{"formula": "Co4La2GeSb3", "sg": "P-4m2, No. 115", "xc": "mBEEF", "theoretical band gap [eV]": 0.00}
{"formula": "Hg4SSeTe2", "sg": "I-4, No. 82", "case": "(100) in-plane biaxial strain of +1.6%", "xc": "DFT (PBEsol)", "theoretical band gap [eV]": 0.00}
{"formula": "MnSi", "sg": "Pm-3m, No. 221", "xc": "OFR2", "theoretical band gap [eV]": 0.00, "measured": "MnSi (P213): band gap = 0 eV (a metal, no gap)"}
{"formula": "GaTa2Cl6", "sg": "C2/m, No. 12", "xc": "r²SCAN+rVV10", "remark": "doubtful: a missing or small moment may come from starting with too little spin, or none", "theoretical band gap [eV]": 0.00}
{"formula": "TiMo15", "sg": "Pm-3m", "xc": "MS-PBEl", "theoretical band gap [eV]": 0.00}
{"formula": "TiIrCuAl5", "sg": "P3m1", "case": "+2% biaxial strain in the (0001) plane", "xc": "PBEsol+DMFT", "theoretical band gap [eV]": 0.00}
{"formula": "InAu2O4", "sg": "I4_1/a, No. 88", "case": "using the Cu2InO4 cell parameters", "xc": "r2SCAN meta-GGA", "theoretical band gap [eV]": 0.00}
{"formula": "MoW5Ta", "sg": "Fmm2, No. 42", "case": "(001) biaxial strain, ε_∥ = -4.5%, ε_⊥ = 0", "xc": "HSE06 hybrid DFT", "theoretical band gap [eV]": 0.00}